Calculated properties

Compound; Symmetry; System; Functional; Remark; Result
reaction Al(CH3)2Cl* → Al(CH3)2* + Cl* on Al-terminated γ-TiAl(110) precovered with 17.5 Al per nm²; -; cell cross-section 1.37 nm^2; harmonic transition-state theory on RPBE//rev-vdW-DF2; "an adsorbed state may be short-lived; may be too fast, as any rise to the separated fragments isn't counted"; "log10 k_fwd (s⁻¹) at 200 °C 10.6; log10 k_fwd (s⁻¹) at 300 °C 11.1; log10 k_fwd (s⁻¹) at 400 °C 11.5"
H diffusion along the Σ5 (210)[001] symmetric tilt grain boundary in bcc Mo; -; -; r2SCAN; this method missed its lab check; energy of the segregated solute minus that at its most stable site in bulk Mo -0.88 eV
diamond-cubic germanium; #227; Bi-As pair (Bi_Ge–As_Ge), ground-state configuration in each charge state; r2SCAN; the pair may not be bound; "ΔV_rel (q = +2, E_F = E_V) 22.2 Å3; relaxation volume at charge +2, Fermi level at the bottom of the conduction band 37.1 Å3; strain derivative of the defect formation energy, dE_f/dε, for biaxial tension in the (001) plane, q = +2, E_F at the VBM -129 meV/%; dE_f/dε for uniaxial stress ∥ [110] (ε > 0 in tension, q = +2, E_F = E_VBM, min. over orientations) -65 meV/%; formation energy change per unit tensile strain under [110] uniaxial stress, highest value over orientations, q = +2, E_F at the valence band maximum -61 meV/%"
wurtzite aluminium nitride; -; Y-Si pair (Y_Al–Si_Al), ground-state configuration in each charge state; r2SCAN; not checked against measurements; "lowest eigenvalue of the elastic dipole tensor in charge state +1, with the Fermi level at the VBM (positive for lattice expansion) 9.1 eV; median eigenvalue of P_ij for q = +1 and E_F = E_v (positive = lattice expansion) 12.6 eV; highest principal component of the elastic dipole tensor, P_max (charge state +1, Fermi level at the valence band maximum, positive for expansion of the host) 14.3 eV"
Co(CH3N(CH2)CH2CH2N(CH3)CH3)(ads) on CoSi2(110) terminated by a mixed Co/Si layer; -; -; rev-vdW-DF2; this method missed its lab check; formation energy relative to Co(s), CH4(g), NH3(g) and H2(g) 3.86 eV
polar Pca2₁ Hf0.5Zr0.5O2 containing Sr on 6.25% of cation sites together with compensating O-site vacancies on 3.12% of O sites; -; (001) film biaxially strained by -2%, one Hf15Zr15Sr2O62 SQS, P reversal in 32 f.u., lowest path found, path unconstrained; LDA; "not checked against measurements; the path passes a structure below both polar states"; polarisation switching barrier 13.2 meV per formula unit
aqueous conversion of [Sc(H2PO4)2(H2O)4]⁺ (octahedral, singlet, ligand bound by 2 phosphoryl O, protonated at phosphoryl O ×4) to [Sc(H2PO4)2(H2O)5]⁺ (capped trigonal prismatic, singlet, ligand bound by 2 phosphoryl O, protonated at phosphoryl O ×4); -; "balanced by liquid water; ligand, in any protonation state: phosphate"; LC-ωPBE-D3(BJ)/SMD//B3LYP-D4 with no outer waters; not checked against measurements; standard-state Gibbs free energy change (25 °C) 14.8 kJ mol⁻¹
bare Pt(111) surface; -; ordered monolayer of the sulfonic acid C10H5F17O3S (R-SO3H → RSO3* + ½ H2, R = 1H,1H,2H,2H-perfluorodecyl), 3.75 molecules per square nanometre, with 1 in the computational cell; rev-vdW-DF2; "this kind of calculation missed its lab check; such tilts were far too large; includes a rearrangement of the surface"; off-normal tilt of the molecular chains 33 degrees
AlN in the flat-layer P6_3/mmc-type hexagonal structure (planarity imposed), with Zn on 16.7% and Ti on 16.7% of cation sites; -; film constrained in plane to the (0001) net of the wurtzite phase, equibiaxial strain +2%, alloy modeled by one Al32Zn8Ti8N48 SQS; r2SCAN; not checked against measurements; "a-axis lattice constant 3.231 Å; unit-cell parameter c 4.418 Å"
otherwise bare Si(001)-2×1 surface with a full top layer of Ge atoms; -; neutral Bi atom on Si's site, periodic surface cell, 2.36 nm²; r²SCAN+rVV10; the reference's carrier lies at the surface, so it depends on that one's depth; mean Bi–host bond distance at a ninth-layer site 2.62 Å
α-cristobalite SiO2 (101) with a trimethylsiloxy grafting density of 2.4 nm⁻² and a surface OH density of 2.4 nm⁻²; -; "C atom (in a molecule with no bond to the surface; bonded to 2 H, C and Zn; one of 2 alike) of intact adsorbed ZnEt2, adsorbate coverage of 0.61 per nm²"; PBEsol ΔSCF on r²SCAN+rVV10 geometries; "not checked against measurements; one of several forms of this termination"; C 1s CLS relative to C bonded to 2 H, C and Zn in gas-phase DEZ -1.28 eV
single tungsten adatom on Ru(0001) whose surface layer is a quarter Au; -; -; RPBE; "the same calculation in r2SCAN+rVV10 missed its lab check on metal adatoms; the added element's arrangement is assumed"; adatom binding energy relative to the free atom (negative = bound) -6.406 eV
the reactant complex of the gas-phase protolysis PtF6 + N2H4 → Pt(NH2NH)F5 + HF; -; triplet; ωB97X-D3(BJ); -; "r_H–F (bond formed during the reaction) 1.54 Å; Mayer bond order for the hydrogen–fluorine bond established in the course of the reaction 0.15"
Al(Me-amd)I2 adsorbed on Al-terminated Ni2Al3(10-11); -; Me-amd: N,N'-dimethylacetamidinate; rev-vdW-DF2; "this method missed its lab check on binding energies; an adsorbate has partly split; some starts fell apart, so it may be short-lived"; "harmonic Gibbs free energy of adsorption at 10 Pa and 200 °C -1.08 eV; harmonic Gibbs free energy of adsorption at 10 Pa and 300 °C -0.73 eV; harmonic Gibbs free energy of adsorption at 10 Pa and 400 °C -0.38 eV"
an O vacancy near the interface of amorphous ZrO2 on amorphous Al2O3; -; 1.9 Å into the amorphous Al2O3 from interface 1, at a site bonded to 3 Al; HSE06; "one site in one model; the glass itself may hold the carrier; includes a wider rearrangement of the stack; not converged with the cell's size; a lower structure may be missing; this method missed its lab check; includes rebonding"; mass-weighted displacement ΔQ between charge states +2 and 0 22.4 amu^½ Å
In-Ga-Zn oxide (amorphous, 1:3:6 metal atomic ratio); -; "Zn atom (neighbours O at 1.97, 2.02 and 2.10 Å; H at 1.68 Å; nearest metal Ga at 3.01 Å; 1.68 Å from the defect) at interstitial H (charge -1; as H on metal; nearest metals Zn at 1.7 Å, Ga at 1.9 Å, Ga at 2.8 Å, In at 2.8 Å and Zn at 2.9 Å)"; LAK ΔSCF on r²SCAN geometries; "not checked against measurements; a learned potential made the glass; usually not the lowest form at this charge; without the cell's charged background, about 0.2 eV higher per unit of positive charge"; core-electron binding energy shift ΔCEBE of Zn 2p from the Zn mean in the defect-free film 0.13 eV